BiZnTi in #139, [110], [001] shear strain component = +1.8%
functional: r²SCAN
remark: without LO-TO splitting
highest optical phonon frequency at Γ: 262 cm^-1